Relaxed structures from a DFT study of randomly placed Hf atoms on Mo sites in Mo (Im-3m); 3.0 per 100 lattice sites

They can include metastable forms, forms that only their symmetry keeps from distorting, and reference structures, such as a clean host or a free molecule. Many lattices were held, and may come from another functional. Learned potentials proposed many of the starting structures, and made any amorphous part.

A periodic cell (6 Hf and 194 Mo atoms), relaxed in PBEsol with the lattice free:
200
Lattice="-3.1231 -6.2579 -12.5154 3.1343 -12.5095 6.2519 -14.1044 -1.557 4.7023" pbc="T T T"
Mo -4.68 -7.824 -10.951
Mo -6.243 -9.38 -9.395
Mo -3.124 -9.386 -9.378
Mo -6.249 -6.253 -9.383
Mo -3.119 -6.255 -9.389
Mo -1.563 -14.076 -7.823
Mo -7.816 -10.938 -7.835
Mo -4.685 -10.948 -7.83
Mo -1.556 -10.948 -7.821
Mo -14.126 -7.796 -7.778
Mo -10.93 -7.805 -7.779
Mo -7.809 -7.811 -7.819
Mo -4.693 -7.822 -7.82
Mo -1.564 -7.816 -7.813
Mo -4.692 -4.692 -7.819
Mo 0.004 -18.758 -6.264
Mo -6.258 -15.637 -6.251
Mo -3.126 -15.638 -6.262
Mo -9.423 -12.532 -6.286
Mo -6.231 -12.535 -6.284
Mo -3.113 -12.511 -6.256
Mo -9.419 -9.355 -6.265
Mo -6.235 -9.354 -6.287
Mo -3.12 -9.386 -6.258
Mo -3.132 -6.259 -6.258
Mo -6.264 -6.249 -6.256
Mo -12.534 -12.514 -6.233
Mo -15.671 -9.375 -6.232
Mo -12.544 -9.387 -6.229
Mo -12.533 -6.261 -6.235
Mo -9.391 -6.254 -6.249
Mo -7.819 -17.183 -4.698
Mo -4.681 -17.192 -4.696
Mo -1.553 -17.204 -4.699
Mo -14.096 -14.072 -4.675
Mo -10.967 -14.076 -4.7
Mo -7.822 -14.08 -4.696
Mo -4.683 -14.077 -4.7
Mo -1.563 -14.075 -4.694
Mo -14.101 -10.945 -4.663
Mo -10.973 -10.948 -4.672
Hf -7.827 -10.944 -4.696
Mo -4.677 -10.941 -4.7
Mo -1.556 -10.946 -4.696
Mo -14.096 -7.825 -4.676
Mo -10.967 -7.82 -4.675
Mo -7.824 -7.806 -4.688
Mo -4.683 -7.809 -4.697
Mo -1.559 -7.816 -4.687
Mo -7.817 -4.69 -4.696
Mo -4.692 -4.69 -4.69
Mo -1.567 -4.691 -4.704
Mo -9.422 -18.735 -3.11
Mo -6.226 -18.725 -3.105
Mo -12.538 -15.635 -3.133
Mo -9.397 -15.632 -3.14
Mo -6.255 -15.63 -3.136
Mo -3.128 -15.632 -3.133
Mo 0 -15.637 -3.134
Mo -12.536 -12.513 -3.115
Mo -9.422 -12.525 -3.105
Mo -6.234 -12.534 -3.107
Mo -3.122 -12.508 -3.139
Mo -0.004 -12.513 -3.133
Mo -12.541 -9.386 -3.118
Mo -9.422 -9.352 -3.093
Mo -6.232 -9.356 -3.113
Mo -3.116 -9.384 -3.14
Mo 0.007 -9.394 -3.129
Mo -12.536 -6.259 -3.114
Mo -3.139 -6.258 -3.132
Mo -15.665 -6.246 -3.127
Mo -9.403 -6.24 -3.132
Mo -6.267 -6.246 -3.127
Mo -6.264 -3.133 -3.139
Mo -3.142 -3.127 -3.131
Mo -14.101 -17.197 -1.561
Mo -10.987 -17.217 -1.589
Mo -7.796 -17.213 -1.586
Mo -4.684 -17.201 -1.572
Mo -14.099 -14.072 -1.555
Mo -4.685 -14.079 -1.578
Mo -1.565 -14.071 -1.567
Mo -10.983 -14.042 -1.59
Mo -7.796 -14.048 -1.581
Mo -14.096 -10.945 -1.551
Mo -7.832 -10.938 -1.558
Mo -4.686 -10.947 -1.573
Mo -1.551 -10.949 -1.576
Mo -14.098 -7.815 -1.567
Mo -10.958 -7.812 -1.564
Mo -4.696 -7.814 -1.577
Mo -1.574 -7.831 -1.563
Mo -14.096 -4.688 -1.556
Mo -10.962 -4.684 -1.566
Mo -7.832 -4.695 -1.576
Mo -4.705 -4.684 -1.562
Mo -1.581 -4.696 -1.566
Mo -1.578 -1.558 -1.565
Mo -10.968 -10.933 -1.548
Mo -7.824 -7.813 -1.55
Mo -12.533 -18.772 0.002
Mo -12.546 -15.639 0.008
Hf -9.398 -15.634 0.001
Mo -6.251 -15.644 -0.007
Mo -3.119 -15.644 -0.004
Mo 0.011 -15.638 -0.004
Mo -12.539 -12.502 0.006
Mo -9.408 -12.494 0.013
Mo -6.286 -12.527 -0.02
Mo -3.102 -12.532 -0.032
Mo 0.014 -12.51 -0.009
Mo -12.535 -9.381 0.001
Mo -9.412 -9.378 0.014
Mo -6.295 -9.351 -0.017
Mo -3.105 -9.352 -0.03
Mo 0.01 -9.389 -0.003
Mo -9.396 -6.268 -0.009
Mo -0.024 -6.282 0.028
Mo -12.532 -6.245 0.003
Mo -6.268 -6.249 0.001
Mo -3.141 -6.242 -0.001
Mo -9.43 -3.152 -0.026
Mo -6.234 -3.143 -0.037
Mo -3.129 -3.123 -0.001
Mo -0.033 -3.103 0.025
Mo -14.125 -7.84 1.545
Mo -10.94 -7.85 1.544
Mo -14.139 -4.661 1.546
Mo -10.976 -4.697 1.52
Mo -7.799 -4.718 1.543
Hf -7.802 -1.528 1.54
Mo -10.988 -17.228 1.591
Mo -7.802 -17.225 1.59
Mo -7.809 -14.051 1.589
Mo -4.684 -14.08 1.552
Mo -1.55 -14.079 1.557
Mo 1.569 -14.078 1.563
Mo -10.993 -14.047 1.592
Mo -10.97 -10.944 1.571
Mo -7.842 -10.936 1.571
Hf -4.696 -10.941 1.562
Mo -1.551 -10.942 1.561
Mo -7.827 -7.818 1.573
Mo -4.693 -7.805 1.559
Mo -1.556 -7.808 1.561
Mo -4.683 -4.691 1.562
Mo -1.568 -4.69 1.569
Mo -4.672 -1.561 1.559
Mo -12.543 -15.634 3.144
Mo -9.4 -15.634 3.14
Mo -6.259 -15.639 3.123
Mo -12.532 -12.512 3.131
Mo -9.408 -12.504 3.141
Mo -6.294 -12.536 3.141
Mo -3.106 -12.536 3.141
Mo 0.008 -12.51 3.121
Mo -12.544 -9.395 3.134
Mo -9.41 -9.388 3.131
Mo 0.014 -9.382 3.122
Hf -12.544 -6.26 3.139
Mo -9.394 -6.269 3.134
Mo -6.26 -6.256 3.12
Mo -0.003 -6.257 3.139
Mo -3.134 -6.242 3.119
Mo -12.557 -3.113 3.141
Mo -6.23 -3.145 3.147
Mo -6.294 -9.358 3.157
Mo -3.105 -9.354 3.154
Hf -9.426 -3.15 3.166
Mo -10.961 -14.074 4.705
Mo -7.833 -14.069 4.686
Mo -4.693 -14.073 4.672
Mo -1.559 -14.065 4.675
Mo -10.969 -10.953 4.696
Mo -7.835 -10.946 4.703
Mo -4.694 -10.932 4.696
Mo -1.557 -10.94 4.697
Mo 1.567 -10.943 4.688
Mo -10.94 -7.85 4.728
Mo -7.821 -7.828 4.696
Mo -4.697 -7.807 4.69
Mo -1.57 -7.817 4.687
Mo -7.81 -4.725 4.727
Mo -10.979 -4.695 4.766
Mo -6.29 -12.474 6.226
Mo -3.099 -12.472 6.231
Mo -9.419 -15.628 6.253
Mo -12.53 -12.508 6.259
Mo -9.408 -12.504 6.267
Mo 0.01 -12.506 6.251
Mo -12.537 -9.382 6.27
Mo -9.406 -9.379 6.259
Mo -6.271 -9.374 6.264
Mo -12.54 -6.249 6.277
Mo -10.979 -14.062 7.825
Mo -7.866 -14.036 7.8
Mo -10.964 -10.94 7.828
Mo -7.836 -10.928 7.819
Mo -9.419 -12.494 9.395

A periodic cell (6 Hf and 194 Mo atoms), relaxed in PBEsol with the lattice free:
200
Lattice="0.0143 -6.2604 -12.53 -12.5233 -6.2485 3.1408 -6.261 12.5101 -6.2526" pbc="T T T"
Mo -7.839 4.665 -17.244
Mo -9.386 3.122 -15.652
Mo -6.249 3.12 -15.658
Mo -12.51 0.008 -15.65
Mo -9.39 0.003 -15.648
Mo -12.513 3.126 -15.648
Hf -6.249 6.254 -15.648
Mo -17.178 -1.586 -14.105
Mo -14.067 -1.558 -14.075
Mo -10.95 -1.568 -14.083
Mo -7.829 -1.568 -14.086
Hf -4.683 -1.568 -14.094
Mo -17.184 1.592 -14.106
Mo -14.073 1.567 -14.081
Mo -10.945 1.562 -14.086
Mo -7.821 1.559 -14.092
Mo -4.681 1.569 -14.09
Mo -10.958 4.69 -14.08
Mo -7.844 4.664 -14.062
Mo -12.496 -6.256 -12.507
Mo -6.266 -3.158 -12.496
Mo -3.085 -3.161 -12.502
Mo -15.638 -3.122 -12.505
Mo -12.522 -3.133 -12.512
Mo -9.39 -3.129 -12.526
Mo -15.628 0.002 -12.518
Mo -12.507 -0.004 -12.514
Mo -9.388 0.008 -12.535
Mo -6.281 0.02 -12.505
Mo -3.095 0.022 -12.496
Mo -15.639 3.133 -12.513
Mo -12.509 3.128 -12.517
Mo -9.378 3.131 -12.535
Mo -6.254 3.125 -12.529
Mo -9.391 6.254 -12.512
Mo -6.254 6.253 -12.502
Mo -10.94 -7.83 -10.954
Mo -7.812 -7.827 -10.958
Mo -4.69 -7.818 -10.958
Mo -10.97 -4.721 -10.975
Mo -7.783 -4.721 -10.982
Mo -4.682 -4.7 -10.95
Mo -1.579 -4.669 -10.99
Mo -14.078 -1.562 -10.952
Mo -10.971 -1.538 -10.972
Mo -7.795 -1.549 -10.979
Mo -14.073 1.565 -10.951
Mo -10.952 1.57 -10.965
Mo -7.816 1.567 -10.979
Mo -4.681 1.568 -10.958
Mo -10.945 4.69 -10.952
Mo -7.815 4.694 -10.961
Mo -14.061 -7.818 -10.948
Mo -14.078 -4.684 -10.946
Mo -17.184 -1.579 -10.917
Mo -4.674 -1.568 -10.943
Mo -17.183 1.599 -10.922
Mo -14.08 4.692 -10.947
Mo -4.69 4.691 -10.943
Mo -7.822 7.817 -10.942
Mo -12.499 -9.377 -9.394
Mo -9.381 -9.391 -9.386
Mo -12.51 -6.261 -9.387
Mo -9.381 -6.278 -9.386
Mo -6.246 -6.264 -9.394
Mo -3.131 -6.256 -9.397
Mo -15.651 -3.113 -9.386
Mo -12.528 -3.123 -9.381
Hf -9.381 -3.144 -9.387
Mo -6.238 -3.141 -9.378
Mo -3.122 -3.126 -9.385
Mo -15.638 0.007 -9.388
Mo -12.523 0.014 -9.39
Mo -9.404 -0.024 -9.42
Mo -6.21 -0.03 -9.414
Mo -3.105 -0.005 -9.383
Mo -15.652 3.129 -9.394
Mo -12.536 3.133 -9.398
Mo -9.414 3.156 -9.424
Mo -6.217 3.152 -9.427
Mo -12.514 6.254 -9.379
Mo -9.388 6.273 -9.39
Mo -6.267 6.262 -9.384
Mo -6.267 9.382 -9.387
Mo -10.979 1.549 -7.85
Hf -7.787 1.541 -7.855
Mo -14.067 -7.811 -7.812
Mo -10.945 -7.818 -7.82
Mo -7.82 -7.828 -7.827
Mo -14.087 -4.695 -7.819
Mo -10.975 -4.717 -7.791
Mo -7.79 -4.725 -7.799
Mo -4.685 -4.697 -7.826
Mo -1.583 -4.668 -7.804
Mo -14.091 -1.568 -7.825
Mo -10.981 -1.551 -7.79
Mo -7.793 -1.562 -7.792
Mo -4.672 -1.577 -7.821
Mo -1.553 -1.562 -7.826
Mo -17.222 1.568 -7.813
Mo -14.092 1.569 -7.83
Mo -4.665 1.558 -7.825
Mo -17.213 4.694 -7.812
Mo -14.094 4.703 -7.819
Mo -10.992 4.725 -7.837
Mo -7.8 4.73 -7.847
Mo -4.681 4.689 -7.825
Mo -10.957 7.825 -7.818
Mo -7.829 7.834 -7.814
Mo -4.711 7.821 -7.822
Mo -12.512 -9.364 -6.257
Mo -6.258 -6.253 -6.262
Mo -12.509 -6.249 -6.26
Mo -15.634 -3.134 -6.255
Mo -6.244 -3.139 -6.251
Mo -3.118 -3.131 -6.263
Mo 0.008 -3.126 -6.259
Mo -15.679 -0.023 -6.278
Mo -12.505 -0.028 -6.28
Mo -3.114 -0.004 -6.258
Mo -3.113 3.115 -6.27
Mo -15.683 3.161 -6.277
Mo -12.514 3.155 -6.28
Mo -12.53 6.274 -6.252
Mo -9.394 6.282 -6.253
Mo -6.263 6.271 -6.268
Mo -9.391 9.393 -6.251
Mo -6.27 9.38 -6.262
Mo -9.385 -6.262 -6.249
Mo -12.515 -3.133 -6.242
Mo -9.381 -3.138 -6.243
Mo -9.404 -0.028 -6.223
Mo -6.22 -0.036 -6.234
Hf -9.409 3.163 -6.223
Mo -6.216 3.154 -6.243
Mo -15.652 6.268 -6.247
Mo -10.948 -7.805 -4.689
Mo -14.074 -4.692 -4.684
Mo -10.95 -4.687 -4.678
Mo -7.823 -4.691 -4.682
Mo -4.69 -4.692 -4.697
Mo -14.076 -1.573 -4.688
Mo -10.942 -1.574 -4.681
Mo -7.823 -1.575 -4.675
Mo -4.696 -1.562 -4.696
Mo -1.562 -1.565 -4.697
Mo -10.975 1.542 -4.655
Mo -7.791 1.541 -4.653
Hf -14.098 1.569 -4.681
Mo -4.674 1.562 -4.692
Mo -1.562 1.562 -4.692
Mo -17.226 4.706 -4.69
Mo -14.099 4.711 -4.682
Mo -10.986 4.734 -4.656
Mo -7.805 4.729 -4.661
Mo -4.687 4.691 -4.709
Mo -14.09 7.827 -4.682
Mo -10.957 7.836 -4.686
Mo -7.826 7.824 -4.685
Mo -4.703 7.816 -4.692
Mo -3.1 3.1 -3.157
Mo -6.291 6.278 -3.156
Mo -12.514 -6.252 -3.129
Mo -9.381 -6.256 -3.123
Mo -12.518 -3.131 -3.117
Mo -9.388 -3.126 -3.12
Mo -6.258 -3.129 -3.127
Mo -3.126 -3.124 -3.131
Mo -15.678 -0.023 -3.099
Mo -12.49 -0.02 -3.094
Mo -9.379 -0.004 -3.106
Mo -6.26 -0.01 -3.117
Mo -3.13 -0.006 -3.131
Mo -9.393 3.129 -3.103
Mo -6.281 3.097 -3.138
Mo -15.685 3.161 -3.086
Mo -12.507 3.16 -3.088
Mo -15.647 6.269 -3.124
Mo -10.955 -4.687 -1.556
Mo -7.823 -4.686 -1.558
Mo -14.084 -1.567 -1.553
Mo -10.957 -1.557 -1.559
Mo -7.825 -1.561 -1.557
Mo -4.69 -1.567 -1.562
Mo -1.562 -1.56 -1.574
Mo -7.832 1.561 -1.552
Mo -4.696 1.551 -1.558
Mo -1.557 1.558 -1.573
Mo -14.091 1.568 -1.534
Mo -10.954 1.567 -1.545
Mo -12.52 -6.249 0.004
Mo -12.513 -3.121 0.011
Mo -9.388 -3.126 0.013
Mo -6.259 -3.122 0.004
Mo -15.623 0.034 -0.002
Mo -9.391 -0.003 0.007
Mo -6.265 -0.005 0.007
Mo -3.141 -0.006 -0.005
Mo -10.958 -4.686 1.564
Mo -12.525 -6.247 3.126

A periodic cell (6 Hf and 194 Mo atoms), relaxed in PBEsol with the lattice free:
200
Lattice="-0.0007 12.5159 6.2586 -0.0005 6.258 -12.5172 -15.6599 0.0009 -0.0002" pbc="T T T"
Mo -12.53 6.261 -12.506
Mo -9.393 6.256 -12.506
Mo -14.096 7.823 -10.959
Mo -10.964 7.821 -10.95
Mo -7.832 7.821 -10.955
Mo -4.696 7.833 -10.944
Mo -1.565 7.829 -10.944
Mo -15.651 6.268 -9.388
Mo -12.524 6.259 -9.381
Mo -9.398 6.267 -9.391
Mo -6.274 6.266 -9.384
Mo -3.134 6.272 -9.388
Mo -12.528 9.386 -9.385
Mo -9.398 9.387 -9.383
Mo -6.264 9.388 -9.385
Mo -3.132 9.383 -9.383
Mo 0 9.382 -9.384
Mo -15.63 12.491 -9.361
Mo -12.52 12.507 -9.39
Mo -9.397 12.506 -9.389
Mo -3.158 12.488 -9.363
Mo -10.99 4.724 -7.853
Mo -14.094 4.693 -7.82
Mo -7.814 4.73 -7.848
Mo -4.716 4.731 -7.806
Mo -1.538 4.721 -7.806
Mo -14.091 7.823 -7.827
Mo -10.965 7.831 -7.827
Mo -7.834 7.834 -7.826
Mo -4.699 7.836 -7.822
Mo -1.563 7.829 -7.824
Mo -10.965 10.95 -7.823
Mo -1.565 10.947 -7.815
Mo -14.095 10.955 -7.831
Mo -7.831 10.956 -7.836
Mo -4.696 10.956 -7.836
Mo -14.086 14.082 -7.817
Mo -10.963 14.071 -7.816
Mo -7.835 14.082 -7.835
Mo -4.706 14.077 -7.839
Mo -1.563 14.079 -7.819
Mo -15.652 3.131 -6.258
Mo -12.538 3.137 -6.259
Hf -9.404 3.141 -6.256
Mo -6.268 3.133 -6.255
Mo -12.539 6.265 -6.257
Mo -9.393 6.274 -6.258
Mo -6.253 6.258 -6.26
Mo -3.131 6.272 -6.259
Mo -0.006 6.254 -6.261
Mo -12.525 9.388 -6.257
Mo -9.395 9.393 -6.256
Mo -6.266 9.378 -6.262
Mo -3.134 9.393 -6.258
Mo -0.002 9.385 -6.259
Mo -12.531 12.518 -6.263
Mo -9.401 12.516 -6.269
Mo -6.259 12.519 -6.27
Mo -3.126 12.512 -6.262
Mo -15.657 15.649 -6.26
Mo -12.527 15.646 -6.254
Mo -9.395 15.643 -6.252
Mo -3.136 15.642 -6.262
Mo -6.27 15.654 -6.277
Mo -0.004 12.519 -6.247
Mo -4.7 14.082 -4.752
Mo -14.094 4.698 -4.692
Mo -10.989 4.726 -4.668
Mo -7.812 4.723 -4.667
Mo -4.716 4.721 -4.71
Mo -1.539 4.727 -4.711
Mo -14.093 7.822 -4.693
Mo -10.963 7.837 -4.698
Mo -7.833 7.827 -4.692
Mo -4.699 7.822 -4.697
Mo -1.566 7.834 -4.698
Mo -7.861 10.929 -4.726
Mo -4.673 10.92 -4.724
Mo -1.558 10.945 -4.696
Mo -14.095 10.951 -4.698
Mo -10.971 10.953 -4.696
Mo -14.084 14.08 -4.692
Mo -10.971 14.079 -4.702
Mo -7.867 14.104 -4.73
Mo -1.531 14.056 -4.72
Mo -14.084 17.209 -4.69
Mo -10.963 17.206 -4.699
Mo -7.842 17.215 -4.697
Mo -4.726 17.245 -4.722
Mo -1.54 17.238 -4.723
Mo -15.648 3.129 -3.125
Mo -12.529 3.133 -3.122
Mo -9.401 3.134 -3.116
Mo -6.273 3.124 -3.121
Hf -3.13 3.132 -3.123
Mo -15.654 6.262 -3.142
Mo -12.527 6.257 -3.129
Mo -9.398 6.263 -3.121
Mo -6.271 6.256 -3.134
Mo -3.133 6.267 -3.137
Mo -15.659 9.386 -3.139
Mo -12.529 9.386 -3.136
Mo -9.406 9.381 -3.14
Mo -6.267 9.372 -3.126
Mo -3.126 9.38 -3.139
Mo -15.65 12.511 -3.124
Mo -12.525 12.52 -3.138
Mo -9.408 12.511 -3.147
Hf -6.271 12.509 -3.132
Mo -3.122 12.508 -3.13
Mo -12.531 15.649 -3.134
Mo -15.647 15.65 -3.132
Mo -9.405 15.651 -3.139
Mo -6.269 15.656 -3.139
Hf -3.125 15.653 -3.135
Mo -14.08 1.565 -1.572
Mo -7.847 1.565 -1.557
Mo -14.086 4.698 -1.563
Mo -10.965 4.694 -1.555
Mo -7.84 4.692 -1.556
Mo -14.086 7.827 -1.566
Mo -10.962 7.816 -1.572
Mo -7.835 7.812 -1.563
Mo -4.706 7.824 -1.572
Mo -1.564 7.833 -1.577
Mo -10.973 10.942 -1.576
Mo -14.103 10.951 -1.569
Mo -1.559 10.952 -1.574
Mo -14.094 14.079 -1.561
Mo -10.999 14.062 -1.595
Mo -7.842 14.081 -1.562
Mo -4.727 1.538 -1.535
Mo -1.536 1.54 -1.534
Mo -10.963 1.573 -1.549
Mo -4.723 4.722 -1.535
Mo -1.539 4.716 -1.541
Mo -7.851 10.913 -1.546
Mo -4.669 10.921 -1.539
Mo -4.69 14.081 -1.519
Mo -1.53 14.057 -1.548
Mo -6.262 0.004 0.001
Mo -0.005 -0.001 0
Mo -15.656 3.121 0.011
Mo -12.528 3.129 0.005
Mo -9.397 3.126 0.006
Mo -6.268 3.131 0.011
Mo -3.131 3.123 0.016
Mo -15.634 6.23 -0.029
Mo -12.521 6.248 -0.001
Mo -9.395 6.249 0.003
Mo -3.159 6.237 -0.021
Mo -6.27 6.256 -0.005
Mo -15.643 9.417 -0.029
Mo -12.545 9.355 -0.027
Mo -9.368 9.357 -0.031
Mo -6.264 9.382 0.005
Mo -3.158 9.41 -0.029
Mo -12.567 12.533 -0.025
Mo -9.372 12.533 -0.021
Mo -6.244 12.516 0.01
Mo -3.126 12.511 0.005
Mo -0.016 12.528 0.002
Mo -3.136 15.644 -0.002
Mo -1.542 14.06 1.549
Mo -14.089 4.687 1.562
Mo -10.963 4.688 1.567
Mo -7.831 4.69 1.561
Mo -4.702 4.688 1.57
Mo -1.565 4.681 1.574
Mo -14.086 7.816 1.57
Mo -10.963 7.808 1.567
Mo -7.829 7.815 1.564
Mo -4.709 7.819 1.559
Hf -1.564 7.817 1.564
Hf -10.961 10.943 1.564
Mo -7.822 10.945 1.575
Mo -14.098 10.959 1.568
Mo -4.703 10.95 1.571
Mo -1.568 10.955 1.561
Mo -14.101 14.092 1.563
Mo -10.988 14.065 1.593
Mo -7.811 14.065 1.602
Mo -4.717 14.057 1.558
Mo -6.273 6.258 3.124
Mo -6.265 9.386 3.125
Mo -6.266 12.51 3.128
Mo -3.135 12.514 3.129
Mo -0.001 12.517 3.13
Mo -15.64 9.412 3.154
Mo -12.546 9.358 3.155
Mo -9.371 9.357 3.154
Mo -3.158 9.409 3.152
Mo -12.552 12.539 3.156
Mo -9.374 12.534 3.165
Mo -14.106 10.949 4.701
Mo -4.693 10.938 4.686
Mo -1.565 10.949 4.691
Mo -10.967 10.952 4.702
Mo -7.823 10.952 4.703
Mo -3.133 12.514 6.259
